DFT results

NbGe2O6 (space group No. 162) was studied in PBEsol+DMFT, where its maximum PM-phase persistent d-shell moment equals 0.720 μ_B, its maximum equal-time d-shell moment equals 1.482 μ_B and its mass enhancement factor equals 2.533.
CrZrSb (space group No. 62) was studied in PBEsol+DMFT, where its maximum PM-phase persistent d-shell moment equals 2.923 μ_B and its maximum equal-time d-shell moment equals 3.350 μ_B.
MnNiV2O7 (space group C2) was studied in PBEsol+DMFT (remark: not the ground state), where its maximum PM-phase persistent d-shell moment equals 4.770 μ_B and its maximum equal-time d-shell moment equals 4.794 μ_B.
Within PBEsol+DMFT, V (space group Im-3m) is found to have a maximum PM-phase persistent d-shell moment of 0.339 μ_B, a maximum equal-time d-shell moment of 1.928 μ_B and a mass enhancement factor of 1.351.
lithium metavanadate (space group No. 148) was studied in PBEsol+DMFT, where its maximum PM-phase persistent d-shell moment equals 0.020 μ_B and its maximum equal-time d-shell moment equals 1.458 μ_B.
Within PBEsol+DMFT, In5Pd4Fe (space group No. 123) is found to have a maximum PM-phase persistent d-shell moment of 1.552 μ_B, a maximum equal-time d-shell moment of 2.129 μ_B and a mass enhancement factor of 2.379.
Within PBEsol+DMFT, Ru3Si2B2 (space group No. 65) is found to have a maximum PM-phase persistent d-shell moment of 0.084 μ_B, a maximum equal-time d-shell moment of 1.490 μ_B and a mass enhancement factor of 1.109.
Within PBEsol+DMFT, Pd4SrO8 (space group No. 166) (+1.5% biaxial strain parallel to (0001)) is found to have a maximum PM-phase persistent d-shell moment of 1.495 μ_B and a maximum equal-time d-shell moment of 1.626 μ_B.
Cu2Sr2O5 (space group No. 55) (-1% [001] uniaxial strain) was studied in PBEsol+DMFT, where its maximum PM-phase persistent d-shell moment equals 0.031 μ_B, its maximum equal-time d-shell moment equals 0.862 μ_B and its mass enhancement factor equals 1.157.
Within PBEsol+DMFT, Pt2RhCo4Ni (space group P4/mmm) is found to have a maximum PM-phase persistent d-shell moment of 1.046 μ_B, a maximum equal-time d-shell moment of 1.725 μ_B and a mass enhancement factor of 2.335.
Within PBEsol+DMFT, InPd3 (space group No. 221) is found to have a maximum PM-phase persistent d-shell moment of 0.031 μ_B, a maximum equal-time d-shell moment of 0.673 μ_B and a mass enhancement factor of 1.056.
Within PBEsol+DMFT, RuYPO (space group No. 129) is found to have a maximum PM-phase persistent d-shell moment of 0.061 μ_B, a maximum equal-time d-shell moment of 1.441 μ_B and a mass enhancement factor of 1.087.
Tl3ZnNi4La2 (space group No. 115) was studied in PBEsol+DMFT, where its maximum PM-phase persistent d-shell moment equals 0.143 μ_B, its maximum equal-time d-shell moment equals 0.994 μ_B and its mass enhancement factor equals 1.268.
Within PBEsol+DMFT, ZnCo2Gd3 (space group No. 123) (keeping the Lu3Co2Zn lattice) is found to have a maximum PM-phase persistent d-shell moment of 0.320 μ_B, a maximum equal-time d-shell moment of 1.455 μ_B and a mass enhancement factor of 1.475.
Within PBEsol+DMFT, NiPt6Co2Fe3 (space group No. 38) (P = 1.5 GPa) is found to have a maximum PM-phase persistent d-shell moment of 2.628 μ_B and a maximum equal-time d-shell moment of 2.848 μ_B.
Within PBEsol+DMFT, CoTa2 (space group No. 140) (+3% strain along [110], no Poisson relaxation) is found to have a maximum PM-phase persistent d-shell moment of 0.103 μ_B, a maximum equal-time d-shell moment of 1.445 μ_B and a mass enhancement factor of 1.084.
Sn6Mn (space group No. 63) was studied in PBEsol+DMFT, where its maximum PM-phase persistent d-shell moment equals 3.514 μ_B and its maximum equal-time d-shell moment equals 3.664 μ_B.
PdCo (space group No. 51) (-3% biaxial strain parallel to (001)) was studied in PBEsol+DMFT, where its maximum PM-phase persistent d-shell moment equals 1.534 μ_B, its maximum equal-time d-shell moment equals 1.856 μ_B and its mass enhancement factor equals 4.033.
Within PBEsol+DMFT, SnVS3Se (space group No. 6) (keeping the TaSnS3Se lattice) is found to have a maximum PM-phase persistent d-shell moment of 0.871 μ_B, a maximum equal-time d-shell moment of 1.924 μ_B and a mass enhancement factor of 1.761.
SnNb2Ba3O9 (space group No. 164) (+2% biaxial (10-10) strain at constant perpendicular cell length) was studied in PBEsol+DMFT, where its maximum PM-phase persistent d-shell moment equals 0.430 μ_B, its maximum equal-time d-shell moment equals 1.509 μ_B and its mass enhancement factor equals 1.455.
Al5NiCo2 (space group No. 166) (P = 4.5 GPa) was studied in PBEsol+DMFT, where its maximum PM-phase persistent d-shell moment equals 0.584 μ_B, its maximum equal-time d-shell moment equals 1.504 μ_B and its mass enhancement factor equals 1.929.
Within PBEsol+DMFT, ZnRh2Ba2 (space group No. 71) is found to have a maximum PM-phase persistent d-shell moment of 0.017 μ_B, a maximum equal-time d-shell moment of 0.950 μ_B and a mass enhancement factor of 1.055.
Within PBEsol+DMFT, Al3Ni2Mn (space group No. 123) is found to have a maximum PM-phase persistent d-shell moment of 2.544 μ_B and a maximum equal-time d-shell moment of 2.961 μ_B.
V2W2S5Te3 (space group No. 6) (-0.75% biaxial strain parallel to (100)) was studied in PBEsol+DMFT, where its maximum PM-phase persistent d-shell moment equals 0.435 μ_B, its maximum equal-time d-shell moment equals 1.883 μ_B and its mass enhancement factor equals 1.248.
Within PBEsol+DMFT, PtCo4Mn3 (space group No. 115) is found to have a maximum PM-phase persistent d-shell moment of 3.576 μ_B and a maximum equal-time d-shell moment of 3.737 μ_B.
Y2Co2CIn2 (space group No. 12) (P = 10 GPa) was studied in PBEsol+DMFT, where its maximum PM-phase persistent d-shell moment equals 0.120 μ_B, its maximum equal-time d-shell moment equals 1.441 μ_B and its mass enhancement factor equals 1.196.
Within PBEsol+DMFT, Ni3Fe4Mn (space group No. 5) is found to have a maximum PM-phase persistent d-shell moment of 3.169 μ_B and a maximum equal-time d-shell moment of 3.438 μ_B.
Within PBEsol+DMFT, Ga4AuPdZr2 (space group No. 38) is found to have a maximum PM-phase persistent d-shell moment of 0.028 μ_B, a maximum equal-time d-shell moment of 0.776 μ_B and a mass enhancement factor of 1.004.
Within PBEsol+DMFT, PtMn3N (space group No. 115) is found to have a maximum PM-phase persistent d-shell moment of 3.092 μ_B and a maximum equal-time d-shell moment of 3.371 μ_B.
Ni5Ge (space group No. 12) was studied in PBEsol+DMFT, where its maximum PM-phase persistent d-shell moment equals 0.201 μ_B, its maximum equal-time d-shell moment equals 1.020 μ_B and its mass enhancement factor equals 1.782.
Ti3Ta4 (space group No. 191) was studied in PBEsol+DMFT, where its maximum PM-phase persistent d-shell moment equals 0.211 μ_B, its maximum equal-time d-shell moment equals 1.633 μ_B and its mass enhancement factor equals 1.107.
ZnFe2Si (space group No. 123) (+4.5% [001] uniaxial strain) was studied in PBEsol+DMFT, where its maximum PM-phase persistent d-shell moment equals 0.568 μ_B, its maximum equal-time d-shell moment equals 1.725 μ_B and its mass enhancement factor equals 1.697.